Computed values

## Sr$_{2}$ZnSbP (P2$_{1}$/m, monoclinic)
r²SCAN+rVV10 results
rms atomic displacement of strontium per Cartesian direction at 298 K: 0.113 Å
rms atomic displacement of zinc per Cartesian direction at 298 K: 0.115 Å
rms atomic displacement of antimony per Cartesian direction at 298 K: 0.108 Å
rms atomic displacement of phosphorus per Cartesian direction at 298 K: 0.104 Å

## Y$_{3}$AlVS$_{7}$ (P6$_{3}$, hexagonal), at 300 K
r²SCAN results
median free path ℓ of the phonons that carry heat: 38 nm
v$_{median}$ of heat-carrying phonons: 2.8 km s⁻¹
median lifetime of the phonons responsible for heat conduction: 9.9 ps